Compound & Case & Functional & Remark & Result \\
\hline
junction of two (111)-oriented face-centered cubic rhodium crystals separated by 4 atomic planes of (110)-oriented body-centered cubic tungsten & films in order from the bottom, supercell of 6/5/6 surface cells, strained ≤ 2.6% to match, close-packed rows of each film at 19° then 19° to those of the film below, lower and upper leads as twin variants & PBEsol + Landauer transport & the same calculation in r2SCAN missed its lab check on sharp joins of pure metals; an idealized interface & resistance–area product (RA) 1.95 fΩ m²; average electron reflection coefficient 81.2 %; ballistic Landauer conductance per unit area 0.4171 ×10¹⁵ S/m² \\
a-Si$_3$N$_4$ surface bearing 4.3 NH$_2$ groups and 4.3 NH groups per nm² & reaction [C5H7O2]* + Ru(EtCp)(NC4H4) → EtCp* + [C5H7O2]Ru(NC4H4) (Ru(EtCp)(NC4H4) = (ethylcyclopentadienyl)(pyrrolyl)ruthenium) at a full inhibitor layer of acetylacetone (enol) (bound by Hacac + NH2* → C5H7O2* + NH3; 3.4 per nm²), supercell area 1.16 nm², p$_{gas}$ = 10 Pa & transition-state theory on r2SCAN+rVV10 & not checked against measurements; from a constrained structure, not a true saddle; its edge-sharing tetrahedra may be unusually reactive; one patch of a glass that a learned potential made; the slab has a lower form; with estimated vibrations & base-10 logarithm of the Arrhenius A factor for reaction from the adsorbed precursor state in s⁻¹ at 250 °C 12.2; decadic logarithm of the rate coefficient in s⁻¹ for reaction out of the adsorbed state at 250 °C -58.9 \\
single tungsten adatom on tungsten (110) with nickel on a quarter of the top-layer lattice sites & - & r2SCAN+rVV10 & the added element's arrangement is assumed & shortest distance to an W atom at the transition state of the lowest-barrier hop 2.34 Å; saddle-point height over the outermost atom of the clean surface, lowest-energy hopping path 1.86 Å; Bader partial charge at the lowest-barrier hop's transition state -0.14 e; Hirshfeld spin moment (absolute value) of the diffusing adatom at the top of the lowest hopping barrier 0.00 μ_B \\
amorphous In-Ga-Zn oxide (In:Ga:Zn = 4:2:3) & O atom (bonded to 3 In; to 4 In without the defect; 1.98 Å from the defect) at an O vacancy holding two H (charge +2; as one H on metal and a hydroxyl; the missing O was bonded to 3 In and 1 Zn; nearest metals In at 2.0 Å, Zn at 2.1 Å, In at 2.3 Å, In at 2.7 Å and Ga at 3.1 Å) & r2SCAN & such values missed their lab check; a learned potential made the glass & ¹⁷O quadrupolar coupling constant C_Q -1.40 MHz; quadrupole asymmetry parameter η 0.78 \\
reaction of MoOCl$_3$ with Si$_2$H$_6$ to form MoO(SiH$_3$)Cl$_2$ and SiH$_3$Cl in the gas phase & - & ωB97X-D3(BJ) & - & entropy of reaction at 298 K and 1 bar -2.4 J/(mol K); ZPE correction to ΔH$_{rxn}$ 3.0 kJ/mol \\
fluorinated monoclinic HfO2(001), with 7.6 bridging F per nm² & etch step HBr(g) → Br (on 1 Hf) + H (on 1 O) (HBr splitting its H-Br bond, starting over Hf and O), 1.06 nm² surface cell & ωB97M-V//r2SCAN+rVV10 & not checked against measurements; the surface is metastable, as it has a lower form & binding energy of the reactant on the surface before reaction (negative if bound) -0.59 eV; reaction energy referenced to the separated reactants -1.49 eV \\
melt-quenched amorphous InGaZnO$_4$ (quench rate 270 K/ps) & In atom (neighbours O at 2.07, 2.12, 2.16 and 2.28 Å; H at 1.92 Å; nearest metal Ga at 3.11 Å; 1.92 Å from the defect) at an O vacancy holding one H (charge +1; as H on metal; the missing O was bonded to 2 In and 2 Zn; nearest metals In at 1.9 Å, In at 2.4 Å, Zn at 2.8 Å, Zn at 2.8 Å and Zn at 3.0 Å) & LAK on r2SCAN geometries & such values missed their lab check, which had only other elements; a learned potential made the glass & C_Q(¹¹⁵In) 244 MHz; quadrupole asymmetry parameter η 0.38 \\
gaseous SnH2(OSiMe3) & name: dihydrido(trimethylsiloxo)tin & ωB97M-V//ωB97X-D3(BJ) & not checked against measurements & adiabatic ionization energy (AIE) including structural rearrangement of the cation 6.36 eV \\